Simulation summary

Si on C's site near the interface of SiO2 on the polar faces of 4H-SiC, 0.4 Å into the 4H-SiC from interface 2, the C face, (000-1), of 4H-SiC against SiO2, at a site bonded to 4 Si by hybrid DFT (HSE06) (remark: one site in one model; one charge is only metastable; includes a wider rearrangement of the stack; this method missed its lab check) => thermodynamic charge-state transition energy (+2/+1) measured from the valence band top of 4H-SiC -1.06 eV, E_CBM − ε(+2/+1) in 4H-SiC 4.19 eV, (+2/+1) charge transition level above the VBM of amorphous SiO2 1.30 eV, energy from the +2/+1 transition level up to the amorphous SiO2 CBM 6.18 eV